Simulation summary

| crystal | system | functional | remark | shift on doping of the lowest level into which the valence band edge splits [eV] | spectral weight of the lowest level into which the valence band edge splits [%] | shift on doping of the second-lowest level into which the valence band edge splits [eV] | spectral weight of the second-lowest level into which the valence band edge splits [%] |
|---|---|---|---|---|---|---|---|
| 4H polytype of SiC (P6₃mc) in which antimony occupies 1.56% of the carbon sites (7.6×10²⁰ dopants per cm³) | ordered array of neutral impurities on hexagonal (h) sites, 4 nearest-neighbor Si, pure host's r2SCAN lattice, local symmetry 3m, spin-orbit coupling neglected | TASK on r2SCAN geometries | not checked against measurements; another form is close in energy, and other methods may prefer it; the valence band edge is ill-defined | -0.205 | 55 | 0.375 | 41 |